compound	space group	method	remark	result
Cs$_3$Hg$_2$MnCl$_9$	R$\bar{3}$m	r2SCAN+U+rVV10	the magnetic order is undecided	maximum magnetic moment on an individual atom 4.50 μ_B; magnetisation μ$_{0M}$ 0.00 T; FM stabilisation energy against the most favourable competing order 0.0 meV per magnetic atom
Li2CrF6	P42/mnm	r2SCAN+rVV10	the magnetic order is undecided	maximum magnetic moment on an individual atom 1.62 μ_B; magnetisation μ$_{0M}$ 0.26 T; FM stabilisation energy against the most favourable competing order 0.0 meV per magnetic atom
Sr2CrUO6	P21/c	r2SCAN	-	maximum magnetic moment on an individual atom 2.40 μ_B; magnetisation μ$_{0M}$ 0.00 T; FM stabilisation energy against the most favourable competing order -2 meV per magnetic atom
SrV2H6	Fd-3m	r2SCAN	-	maximum magnetic moment on an individual atom 1.50 μ_B; magnetisation μ$_{0M}$ 0.00 T; FM stabilisation energy against the most favourable competing order -429 meV per magnetic atom
CrMoO$_4$	Cm	r2SCAN+U	-	maximum magnetic moment on an individual atom 2.43 μ_B; magnetisation μ$_{0M}$ 0.73 T; FM stabilisation energy against the most favourable competing order 14 meV per magnetic atom
Mn$_7$Ga	Im$\bar{3}$m	r2SCAN	-	maximum magnetic moment on an individual atom 3.81 μ_B; magnetisation μ$_{0M}$ 0.38 T; magnitude of the spin polarization at the Fermi level 41 %
K$_2$CoF$_6$	Fm$\bar{3}$m	HSE06	-	maximum magnetic moment on an individual atom 0.92 μ_B; magnetisation μ$_{0M}$ 0.00 T; FM stabilisation energy against the most favourable competing order 0.0 meV per magnetic atom
TlTiF$_6$	R$\bar{3}$	r2SCAN	-	maximum magnetic moment on an individual atom 0.25 μ_B; magnetisation μ$_{0M}$ 0.00 T; FM stabilisation energy against the most favourable competing order -21 meV per magnetic atom
KGe2V3O9	Cmcm	r2SCAN+U	the magnetic order is undecided	maximum magnetic moment on an individual atom 1.48 μ_B; magnetisation μ$_{0M}$ 0.00 T; FM stabilisation energy against the most favourable competing order 0.0 meV per magnetic atom
Gd$_2$Ir$_6$Cu$_6$Zn$_5$	R$\bar{3}$m	r2SCAN	-	maximum magnetic moment on an individual atom 7.06 μ_B; magnetisation μ$_{0M}$ 0.58 T; magnitude of the spin polarization at the Fermi level 5 %; FM stabilisation energy against the most favourable competing order -1 meV per magnetic atom
RhMoCl6	P2/c	r2SCAN+rVV10	-	maximum magnetic moment on an individual atom 1.93 μ_B; magnetisation μ$_{0M}$ 0.00 T; FM stabilisation energy against the most favourable competing order -78 meV per magnetic atom
BaCo4S4	Cmmm	r2SCAN	the magnetic order is undecided	maximum magnetic moment on an individual atom 2.19 μ_B; magnetisation μ$_{0M}$ 0.00 T; magnitude of the spin polarization at the Fermi level 0.0 %; FM stabilisation energy against the most favourable competing order -3 meV per magnetic atom